Computed values

1. Zr4BNS2 (space group P-3m1): GGA-PBEsol formation energy from the elements -1.59 eV/atom
2. Al2Rh (space group P4/mmm), +2.25% shear strain between [100] and [001]: GGA-PBE mean nearest-neighbour distance 2.534 Å, minimum distance from Al to its nearest neighbors 2.525 Å, distance from Al to its farthest first-shell neighbor 3.016 Å
3. Ba4InNbO8 (space group C2/m), +3% biaxial strain in the (100) plane: GGA-PBE strain energy 13.72 meV atom⁻¹, ⟨σ∥⟩ (tension positive) 4.230 GPa
4. Ge5C3 (space group P-43m): DFT-LDA average volume per atom 13.7 Å³/atom
5. HfSSe (space group P2/m), +1.5% biaxial strain in the (100) plane: PET-OMat-S+D3(BJ) (machine-learned potential) lowest optical-branch frequency at the BZ center (negative for an imaginary mode) 58.04 1/cm
6. GeBi2STe3, free-standing 2D crystal: HSE (remark: doubtful) IP 4.67 eV
7. rock-salt RbBr, at 4 GPa: r²SCAN a-axis lattice constant 6.524 Å, ρ 3.957 g/cm³, mean nearest-neighbour distance 3.262 Å, minimum distance from Br to its nearest neighbors 3.262 Å, distance from Br to its farthest first-shell neighbor 3.262 Å, dilatation ΔV/V -16.46 %; vs lab value: RbBr (Fm-3m) at ambient pressure: a = 6.85 Å, density 3.36 g/cm³
8. NbRu3O8 (space group Cmmm), at 6 GPa: GGA-PBEsol average volume per atom 10.5 Å³/atom
9. MgMn3Te4 (space group P-4m2): GGA-PBEsol net spin moment 0.00 μ_B/atom
10. BiFeO3 (space group P4mm), +3% biaxial strain in the (001) plane: rev-vdW-DF2 a-axis lattice constant 3.826 Å, cell length c 4.539 Å, ρ 7.817 g/cm³, mean nearest-neighbour distance 2.005 Å, minimum distance from O to its nearest neighbors 1.845 Å, distance from O to its farthest first-shell neighbor 1.996 Å; vs lab value: unstrained BiFeO3 (rhombohedral R3c): density 8.33 g/cm³ (powder, X-ray density, XRD Rietveld)
11. ordered Hf0.25Ti0.75O2 (space group Cm), -1.5% biaxial strain in the (100) plane: GGA-PBE average volume per atom 12.6 Å³/atom
12. WTiO4 (space group P2_1/c), -1% uniaxial strain along [100]: GGA-PBEsol theoretical VBM–CBM gap 0.00 eV
13. Cd3AlGaSnO8 (space group Cm), -2% biaxial strain in the (010) plane: GGA-PBE distance from Al to its farthest first-shell neighbor 1.966 Å, strain along the (010) plane normal 2.409 %
14. ZnScGaC2 (space group P-4m2): SevenNet-0 (machine-learned potential) formation energy from the elements 0.35 eV/atom
15. hexagonal close-packed Ta: rev-vdW-DF2 theoretical VBM–CBM gap 0.00 eV; vs lab value: Ta (Im-3m): band gap 0 eV (a metal, no gap)
16. rhombohedral LaGaO3, -1.5% biaxial strain in the (0001) plane: GGA-PBEsol average electron effective mass 0.51 mₑ